compound	case	theory	remark	segregation energy from the same sort of site in bulk NiSi (negative if bound) at the most stable site [eV]
Co replacing Ni at a (011) twin boundary in NiSi (MnP-type)	1.51 solute atoms/nm²	RPBE	not checked against measurements; the solute's site lies off the boundary plane	-0.02